{"compound": "C2N2Te3", "space_group": "Pnma", "system": "at 2 GPa", "method": "rVV10", "m_e* [mₑ]": 0.58}
{"compound": "AgW3", "space_group": "Fm-3m, #225", "method": "DFT (r2SCAN)", "lowest ω_opt(Γ) (< 0 if imaginary) [cm⁻¹]": 94.40}
{"compound": "Ti2Cu3Al", "space_group": "Cmmm, #65", "method": "DFT (r2SCAN)", "lowest ω_opt(Γ) (< 0 if imaginary) [cm⁻¹]": 33.91}
{"compound": "SrCuTe2", "space_group": "Cmcm, #63", "method": "DFT (r2SCAN)", "density of states within about 0.2 eV of the Fermi energy [states/eV per atom]": 0.142}
{"compound": "ordered GaAs0.2Sb0.8", "space_group": "I-4, #82", "method": "hybrid DFT (HSE06)", "atomic volume [Å³ per atom]": 27.6}
{"compound": "Cs3KRb2Se6", "space_group": "Imm2, #44", "method": "SevenNet-l3i5 (machine-learned potential)", "remark": "without LO-TO splitting", "highest-frequency Γ mode without LO–TO splitting [cm⁻¹]": 288}
{"compound": "Ga2Zr6SO", "space_group": "Fm-3m, #225", "method": "DFT (r2SCAN)", "density [g/cm^3]": 6.317, "mean nearest-neighbour distance [Å]": 2.429, "lattice parameter along the a axis [Å]": 9.176, "average of the 12 shortest interatomic distances from the Ga site [Å]": 3.246}
{"compound": "ScMnCl5", "space_group": "C2/c", "method": "DFT (r2SCAN)", "orientationally averaged effective hole mass (harmonic average) [mₑ]": 1.900, "maximum local spin moment [Bohr magnetons]": 4.424}
{"compound": "NiO2", "space_group": "P42/mnm", "method": "DFT (LDA)", "density of states within about 0.2 eV of the Fermi energy [states/eV per atom]": 0.976, "spin polarisation of the electronic states near the Fermi level [%]": -36.09, "maximum local spin moment [Bohr magnetons]": 0.220}
{"compound": "La3CuZrS7", "space_group": "P63, #173", "method": "DFT (r2SCAN)", "E_f [eV/atom]": -2.09}
{"compound": "VCoCd2", "space_group": "P4/mmm, #123", "method": "DFT (r2SCAN)", "density of states within about 0.4 eV of the Fermi energy [states/eV per atom]": 0.690, "spin polarisation of the electronic states near the Fermi level [%]": -40.24, "maximum local spin moment [Bohr magnetons]": 2.534}
{"compound": "Ca2ScNbO6", "space_group": "Fm-3m, #225", "system": "using the Sr2ScNbO6 cell parameters", "method": "WC", "calculated direct gap E_g,dir [eV]": 2.653}
{"compound": "RbPaF6", "space_group": "Cmme, #67", "system": "external pressure of 7.5 GPa", "method": "PBE0", "calculated energy band gap [eV]": 7.13}
{"compound": "Al6C3N2", "space_group": "R-3m, #166", "system": "external pressure of 6 GPa", "method": "SCAN+rVV10", "calculated energy band gap [eV]": 0.00}
{"compound": "AgCuHgSiS4", "space_group": "I-4, #82", "method": "DFT (r2SCAN)", "m_e* [mₑ]": 0.17}
{"compound": "AgC2N3", "space_group": "Pnma, #62", "system": "ε_biax = -3% in the (001) plane", "method": "r²SCAN-L", "calculated direct gap E_g,dir [eV]": 3.737}
{"compound": "Ba6ZrO8", "space_group": "Fm-3m", "method": "SevenNet-l3i5 (machine-learned potential)", "E_f [eV/atom]": -2.70}
{"compound": "ZnCd4Se5", "space_group": "I-4", "method": "evGW0@r²SCAN", "calculated energy band gap [eV]": 1.73}
{"compound": "C15 ZrCo2", "system": "ε_biax = +1.5% in the (001) plane", "method": "DFT (LDA)", "lowest ω_opt(Γ) (< 0 if imaginary) [cm⁻¹]": 97.89}
{"compound": "Al2SnSi3O11", "space_group": "P1, #1", "method": "rev-vdW-DF2", "E_f [eV/atom]": -2.71}
{"compound": "MgSiAsP", "space_group": "P1, #1", "system": "ordering with P1 symmetry, 58% of pairs unlike", "method": "SCAN", "atomic volume [Å³ per atom]": 21.9}
{"compound": "CdSb2S4", "space_group": "R-3m", "method": "HSE06+D3", "calculated energy band gap [eV]": 1.16}
{"compound": "InSb", "space_group": "P42/mnm, #136", "method": "hybrid DFT (HSE06)", "calculated energy band gap [eV]": 0.32, "experiment": "InSb (zincblende, F-43m): band gap = 0.18 eV (298 K)"}
{"compound": "LuAuSnS3", "space_group": "Cmcm, #63", "method": "DFT (r2SCAN)", "m_e* [mₑ]": 0.37}